crystal  space group  case  functional  remark  result
Sc4Rh2Ga  #166  Ga-site Zn, on 1 of 4 sublattice sites  DFT-r2SCAN  -  density of states within about 0.4 eV of the Fermi level 0.589 states/eV per atom
Ca3Cu2  P4/mbm  Na substituting for Ca (6-fold site), 1 in 18  r²SCAN+SOC  -  density of states within about 0.4 eV of the Fermi level 0.627 states/eV per atom
MnAu4Al2  #139  -  N12  -  density of states within about 0.4 eV of the Fermi level 0.473 states/eV per atom; largest spin moment on one atom 3.230 μB
Sc10In3Sb3  #189  neutral Sb monovacancy, 32-atom supercell  DFT-HSE06  -  density of states within about 0.4 eV of the Fermi level 0.540 states/eV per atom
Ti3VC3  #63  neutral Ti self-interstitial, 28-atom supercell  DFT-HSE06  -  density of states within about 0.4 eV of the Fermi level 0.314 states/eV per atom
Rh2NiGa3  P4/mmm  neutral Ni vacancy, 24-atom cell  DFT-HSE06  -  density of states within about 0.4 eV of the Fermi level 0.279 states/eV per atom
BaLa8Ir4  #2  neutral Ir monovacancy (site 1 of 2), 26-atom supercell  DFT-r2SCAN  -  density of states within about 0.4 eV of the Fermi level 1.037 states/eV per atom
RuAl12  #204  neutral C interstitial, 26-atom supercell  DFT-HSE06  -  density of states within about 0.4 eV of the Fermi level 0.261 states/eV per atom
Ca2Zn3Ga4Si  #115  neutral Zn monovacancy (5-fold site), 30-atom supercell  GAM  -  density of states within about 0.4 eV of the Fermi level 0.310 states/eV per atom
CrPt2Ni  I-4m2  -  AM05  -  density of states within about 0.4 eV of the Fermi level 1.230 states/eV per atom; largest spin moment on one atom 2.230 μB
Zr2Ta2MoC5  #8  C-site P (next to 6 Ta), on 1 of 15 sublattice sites  DFT-HSE06  -  density of states within about 0.4 eV of the Fermi level 0.276 states/eV per atom
Y2Ni4AuAs3  #115  -  r²SCAN+rVV10  -  density of states within about 0.4 eV of the Fermi level 0.570 states/eV per atom
CaMgCu  #129  neutral C interstitial, 48-atom supercell  vdW-DF3-opt1  -  density of states within about 0.4 eV of the Fermi level 0.589 states/eV per atom
ScAl2Si  #123  Al-site In, on 1 of 16 sublattice sites  HISS  -  density of states within about 0.4 eV of the Fermi level 0.307 states/eV per atom
Ti3SiGe2  #194  neutral Ti monovacancy (next to 6 Ge), 36-atom supercell  HISS  -  density of states within about 0.4 eV of the Fermi level 0.281 states/eV per atom
Mo3VS4Te4  #6  Te-site As (site 3 of 4), on 1 of 8 sublattice sites  HSE06+D3(BJ)  doubtful: the cell isn't fully relaxed  density of states within about 0.4 eV of the Fermi level 0.314 states/eV per atom